bare W(110), surface W atom (bonded to 2 H and 10 W; level with the adsorbate-free surface's top heavy atom) beside the adsorbed product of the step H2 → H* + H* (H2 dissociates at a bond to H), coverage 0.88 per nm²; r2SCAN on r2SCAN+rVV10 geometries (remark: the product may have lower forms); Q_Bader of W (ground state) 0.30 e; Q_Bader of W (final state, incl. core-hole charge) -0.28 e
monoclinic HfO2(010) between W(110) electrodes, W atom (bonded to 10 W at 2.56 to 3.27 Å; in the electrode's outer plane) in a stack; r2SCAN (remark: one small model of the interface); topological (Bader) charge of W in the ground state -0.06 e
2H-tungsten diselenide (space group P6₃/mmc), Se vacancy complexed with H in an interstitial position, 2H polytype, at the measured lattice, charge +1, atom: W with 1 H at 2.05 Å and 5 Se at 2.51 to 2.53 Å, 2.0 Å from the defect; r2SCAN; QTAIM atomic charge of W in the ground state 1.05 e; Δq_Bader(W) relative to the pristine bulk -0.03 e
zirconium mononitride (space group Fm3̄m), vacancy-mediated W diffusion, on Zr's site, paired with a vacancy of Zr; r2SCAN; QTAIM charge of W in the ground-state configuration 1.39 e; magnetic moment of W in the lowest-energy state 0.0 Bohr magnetons; relaxation volume in the lowest-energy state -7.5 Å3; minimum W-N distance in the ground state 2.24 angstrom
an extra W atom in amorphous Ru72B28, relaxed from the largest voids, mean over sites; r2SCAN (remark: a learned potential made the glass); Bader effective charge of W at its stable site, positive for electron loss 1.01 e; Bader volume of W at rest 12.9 Å3; local magnetic moment of W in the relaxed position 0.0 Bohr magnetons; minimum interatomic distance to W at its resting site 2.34 angstrom
clean Mo(110) surface, W atom (in ClW; bonded to Cl, and to 4 Mo of the surface) of reacted WCl5 (split into ClW (on Mo) and 4 × Cl (on Mo)), coverage 0.89 per nm²; r2SCAN on r2SCAN+rVV10 geometries (remark: other products may be lower); Q_Bader of W (ground state) 0.48 e; Q_Bader of W (final state, incl. core-hole charge) 0.03 e; change in adsorbate Bader electron population from the ground state to the core-hole state (overestimates electron transfer) 1.38
2H-tungsten disulphide (space group P6₃/mmc), Nb-for-W substitution, 2H polytype, at the measured lattice, charge -1, atom: W with 6 S at 2.40 Å, 3.2 Å from the defect; r2SCAN; QTAIM atomic charge of W in the ground state 1.33 e; Δq_Bader(W) relative to the pristine bulk -0.03 e
tantalum hemicarbide (space group P3̄m1), vacancy-mediated W diffusion, on Ta's site, paired with a vacancy of Ta; r2SCAN; QTAIM charge of W in the ground-state configuration 0.51 e; magnetic moment of W in the lowest-energy state 0.0 Bohr magnetons; relaxation volume in the lowest-energy state -5.1 Å3; minimum W-C distance in the ground state 2.10 angstrom
titanium diboride (space group P6/mmm), Wᵢ diffusion; r2SCAN; QTAIM charge of W in the ground-state configuration 0.96 e; magnetic moment of W in the lowest-energy state 0.0 Bohr magnetons; relaxation volume in the lowest-energy state 20.7 Å3; minimum W-B distance in the ground state 2.32 angstrom; minimum W-Ti distance in the ground state 2.48 angstrom
InGaZnO₄ (amorphous, 6.9 surface OH per nm²), W atom (bonded to 6 F, and to O of the surface) of intact adsorbed WF6, coverage 0.86 per nm²; r2SCAN on r2SCAN+rVV10 geometries (remark: one small patch, and a learned potential made the glass; the surface is metastable, as it has a lower form; a bond of the surface opens); Q_Bader of W (ground state) 3.31 e
amorphous Al₂O₃ capacitor with W(110) electrodes and 6.2 excess O atoms per nm², W atom (bonded to 1 O at 2.27 Å, 8 W at 2.60 to 3.40 Å and 1 Al at 2.73 Å; in the electrode's outer plane) in a stack; r2SCAN (remark: one small model of the interface; the stack has a lower, rebuilt form); topological (Bader) charge of W in the ground state -0.04 e
Ta2N (space group P-31m), W migration by the vacancy mechanism, on Ta's site, paired with a vacancy of Ta; r2SCAN; Bader charge on W at the saddle point 0.12 e; transition-state tungsten magnetic moment 0.0 Bohr magnetons; defect relaxation volume in the saddle-point configuration -0.6 Å3; nearest tungsten-nitrogen distance at the transition state 1.99 angstrom; nearest tungsten-tantalum distance at the transition state 2.55 angstrom
β-Si₃N₄ (0001) facet functionalized with NH₂ at 6.0/nm² and NH at 6.0/nm², W atom (in F5W; bonded to 5 F, and to N of the surface) of the adsorbed product of the step N-H* + WF6 → N-WF5* + HF, coverage 0.67 per nm²; r2SCAN on r2SCAN+rVV10 geometries (remark: the product may have lower forms; less sure, as electrons probably drifted into a level that the hole pulls down); Q_Bader of W (final state, incl. core-hole charge) 2.99 e; change in adsorbate Bader electron population from the ground state to the core-hole state (overestimates electron transfer) 0.62
TiRu (space group Pm3̄m), vacancy-mediated W diffusion, on Ti's site, paired with a vacancy of Ti; r2SCAN; QTAIM charge of W in the ground-state configuration 0.62 e; magnetic moment of W in the lowest-energy state 0.0 Bohr magnetons; relaxation volume in the lowest-energy state -5.6 Å3; minimum W-Ru distance in the ground state 2.59 angstrom; minimum W-Ti distance in the ground state 3.07 angstrom
AlN(101̄0) slab with each top Al terminated by a single NH₂ and each top N by a single H, W atom (in F5W; bonded to 5 F, and to N of the surface) of the adsorbed product of the step N-H* + WF6 → N-WF5* + HF, coverage 1.08 per nm²; r2SCAN on r2SCAN+rVV10 geometries (remark: the product may have lower forms; less sure, as electrons probably drifted into a level that the hole pulls down); Q_Bader of W (final state, incl. core-hole charge) 2.93 e; change in adsorbate Bader electron population from the ground state to the core-hole state (overestimates electron transfer) 0.62
hydroxyl-covered (0001) face of alpha-Al₂O₃ bearing 15.3 bridged OH groups per square nanometre, W atom (in F5W; bonded to 5 F, and to O of the surface) of the adsorbed product of the step O-H* + WF6 → O-WF5* + HF, coverage 0.73 per nm²; r2SCAN on r2SCAN+rVV10 geometries (remark: the product may have lower forms); Q_Bader of W (ground state) 3.32 e
iridium dioxide (space group P4₂/mnm), W-for-Ir substitution; r2SCAN; q_Bader(W) 3.02 e; μ(W) 0.0 Bohr magnetons; relaxation volume 2.7 Å3; minimum W-O distance 1.93 angstrom
niobium mononitride (space group P6̄m2), Wᵢ diffusion; r2SCAN; QTAIM charge of W in the ground-state configuration 0.89 e; magnetic moment of W in the lowest-energy state 0.0 Bohr magnetons; relaxation volume in the lowest-energy state 32.2 Å3; minimum W-N distance in the ground state 1.97 angstrom; minimum W-Nb distance in the ground state 2.46 angstrom
clean Si(100)-p(2×2) surface with asymmetric dimers, W atom (in Cl2OW; bonded to O and 2 Cl, and to Si of the surface) of reacted WOCl4 (split into Cl2OW (on Si) and 2 × Cl (on Si)), coverage 0.85 per nm²; r2SCAN on r2SCAN+rVV10 geometries (remark: other products may be lower; less sure, as electrons probably drifted into a level that the hole pulls down); Q_Bader of W (final state, incl. core-hole charge) 0.92 e; change in adsorbate Bader electron population from the ground state to the core-hole state (overestimates electron transfer) 0.92
W adatom on free-standing 1L 1H-WSe₂ with one top-face Se atom exchanged for O, where it lands from below; r2SCAN+rVV10; net atomic charge of W from Bader analysis 0.34 e; Hirshfeld magnetic moment of W 4.77 Bohr magnetons; total magnetic moment 6 Bohr magnetons; minimum W–Se distance 2.71 angstrom
α-gallium(III) nitride, W in an interstitial position, charge +4, atom: W with 5 N at 1.78 to 2.24 Å and 5 Ga at 2.42 to 2.65 Å, part of the defect; r2SCAN; QTAIM atomic charge of W in the ground state 1.73 e
amorphous SiO2 with 4.1 OH per nm², W atom (in F3W; bonded to 3 F, and to 3 O of the surface) of the adsorbed product of the step O-H* + (O)2WF4* → (O)3WF3* + HF (earlier: WF6 binds at O-H and loses F as HF, then the grafted group loses F as HF to another O-H), coverage 0.69 per nm²; r2SCAN on r2SCAN+rVV10 geometries (remark: one small patch, and a learned potential made the glass; the surface is metastable, as it has a lower form; the product may have lower forms); Q_Bader of W (ground state) 3.28 e
single W atom on free-standing monolayer 1H-TaS₂ with a single Ta vacancy, where it lands; rev-vdW-DF2; net atomic charge of W from Bader analysis 1.25 e; Hirshfeld magnetic moment of W 0.00 Bohr magnetons; total magnetic moment 0 Bohr magnetons; minimum W–S distance 2.45 angstrom; minimum W–Ta distance 3.23 angstrom
Nb₄N₃ (space group I4/mmm), Wᵢ diffusion; r2SCAN; Bader charge on W at the saddle point 0.18 e; transition-state tungsten magnetic moment 0.0 Bohr magnetons; defect relaxation volume in the saddle-point configuration 25.6 Å3; nearest tungsten-nitrogen distance at the transition state 2.08 angstrom; nearest tungsten-niobium distance at the transition state 2.31 angstrom